First-principles data

Compound & Case & Functional & Remark & Result \\
\hline
reaction Sc(CH3C(O)CHC(CH2)O)(acac)2* → Sc(acac)2* + CH3C(O)CHC(CH2)O* on Al/Sc-terminated Al3Sc(111) & acac: acetylacetonate & RPBE//rev-vdW-DF2 & this method puts whole depositions too far uphill & reaction energy E$_{rxn}$, non-interacting separate adsorbates 0.08 eV \\
dissociation of adsorbed IrCl into Ir and Cl adatoms on Si-terminated IrSi(011) (lattice constants b < a < c) & - & harmonic transition-state theory on RPBE//rev-vdW-DF2 & - & decadic logarithm of the forward rate coefficient in s⁻¹ at 200 °C 8.4; decadic logarithm of the forward rate coefficient in s⁻¹ at 300 °C 9.1; decadic logarithm of the forward rate coefficient in s⁻¹ at 400 °C 9.5; common logarithm of the rate constant of the back reaction in s⁻¹ per site, at 300 °C and unit coverages 9.3 \\